First-principles data

Calculations on BaNbO<sub>6</sub>ScSr in R3 with LAK (remark: doubtful) yield a directionally averaged hole effective mass (harmonic mean) of 2.737 m₀.